First-principles data

* tetragonal NaLiTeO4 in I-4, tetragonal: r2SCAN (remark: without LO-TO splitting) highest phonon wavenumber at q = 0 (without LO–TO splitting) 796 cm⁻¹
* tetragonal Ta3Si in I4/mmm, tetragonal: PBEsol near-Fermi-level density of states (DOS, window half-width ≈ 0.2 eV) 0.958 states/eV per atom, intraband plasma frequency ωp (isotropic average) 4.851 eV, in-plane Drude plasma frequency 5.322 eV, c-axis Drude plasma frequency 3.733 eV, directionally averaged resistivity–mean free path product 9.699 10⁻¹⁶ Ω m², basal-plane ρλ 8.737 10⁻¹⁶ Ω m²